First-principles data

compound & space group & system & functional & result \\
\hline
cubic Ga1 P1 & F4̄3m, cubic & lattice P atom given an initial recoil energy, PKA bonded to 4 Ga, 144-atom supercell, T = 0 K, recoil about 3° off [111] and 68° from the direction to a bonded neighbor, impact parameter 2.0 Å with the Ga atom 4.0 Å ahead, single trajectory at a PKA energy of 11.9 eV & r²SCAN molecular dynamics & potential energy relative to the perfect crystal at 3.93 fs 0.55 eV; potential energy relative to the perfect crystal at 5.27 fs 0.88 eV; potential energy relative to the perfect crystal at 8 fs 1.59 eV; potential energy relative to the perfect crystal at 12.29 fs 2.56 eV; potential energy relative to the perfect crystal at 18.35 fs 3.77 eV; potential energy relative to the perfect crystal at 26.82 fs 6.20 eV \\
cubic Al1 Sb1 & F4̄3m, cubic & lattice Sb atom given an initial recoil energy, PKA bonded to 4 Al, 144-atom supercell, T = 0 K, recoil about 3° off [100] and 52° from the direction to a bonded neighbor, impact parameter 2.0 Å with the Al atom 4.7 Å ahead, single trajectory at a PKA energy of 13.1 eV & r²SCAN molecular dynamics & potential energy relative to the perfect crystal at 7.68 fs 0.52 eV; potential energy relative to the perfect crystal at 10.2 fs 0.88 eV; potential energy relative to the perfect crystal at 15.37 fs 1.70 eV; potential energy relative to the perfect crystal at 23.57 fs 2.83 eV; potential energy relative to the perfect crystal at 35.59 fs 4.05 eV; potential energy relative to the perfect crystal at 52.68 fs 6.16 eV \\